DFT (PBE) gives orthorhombic titanium orthosilicate (space group Cmmm, orthorhombic) (remark: doubtful) a min. optical phonon freq. at Γ (imag. as negative) of 25.85 cm-1, an orientationally averaged electronic relative permittivity ε$_{r}$,∞ of 5.748 and an orientationally averaged refractive index in the long-wavelength limit of 2.398.